Simulation summary

DFT-r2SCAN gives an O atom (bonded to 1 In, 1 Ga and 1 Zn; 3.09 Å from the defect) at interstitial H (charge +1; as a hydroxyl; nearest metals Zn at 2.3 Å, Ga at 2.4 Å, Zn at 2.8 Å, In at 3.0 Å and Ga at 3.1 Å) in amorphous InGaZnO4 (remark: such values missed their lab check; a learned potential made the glass; the structure isn't a minimum in HSE06; includes a lasting rearrangement of the glass) a ¹⁷O quadrupole coupling C_Q (eQV_zz/h) of 5.15 MHz and a quadrupolar asymmetry of 0.16.